crystal & method & shortest Mg-H bond in the coordination sphere of the central atom [angstrom] & largest Mg-H separation between central Mg and a ligand H [angstrom] & IAO atomic charge at the Mg centre [e] & atoms-in-molecules (AIM) charge of the central Mg atom [e] & M–M distance, where M is the central atom [angstrom] \\
\hline
gaseous [MgH2]2 & PBE0-D3(BJ) & 1.698 & 1.881 & 1.32 & 1.59 & 2.776 \\